Simulation summary

Task: estimate the DD-PBE0 on HSE06 geometries result for Ge on Y's site next to a vacancy of O in cubic Y2O3 (space group Ia-3) (charge 0, spin 1/2, on the Y site with 6 O at a mean 2.28 Å, about C1 symmetry, nucleus: Y with 5 O at 2.16 to 2.35 Å, 3.68 Å from the atom with the most spin) (remark: this charge is never the stable one; the isotropic part lacks core polarization).
Answer: ⁸⁹Y isotropic hyperfine coupling constant -11.7 MHz and axial component b of the ⁸⁹Y hyperfine tensor (where A∥ = a + 2b) -2.01 MHz